Computed values

crystal & system & theory & A$_{iso}$(¹H) [MHz] & electron–nuclear dipolar coupling A$_{dip}$ of ¹H (A∥ = A$_{iso}$ + 2A_dip) [MHz] & N↑ − N↓ in the atom's Voronoi cell [electrons] \\
\hline
theta-Al$_{2}$O$_{3}$ & defect pair of an Al vacancy defect and H at an interstitial site, charge -1, spin 1/2, on the Al site with 4 O at a mean 1.77 Å, about Cs symmetry, nucleus: H with 1 O at 0.97 Å, part of the defect, 6.23 Å from the atom with the most spin & DD-PBE0 on HSE06 geometries & 0.00 & 0.29 & 0.000 \\